First-principles data

The (100) surface of Al3PdSr (space group I4mm) (thickness t = 8.7 Å) was studied in r2SCAN, where its mean distance to the nearest neighbour equals 2.665 Å, its distance between the film's outermost nuclei equals 6.678 Å and its shortest distance between two atoms equals 2.462 Å.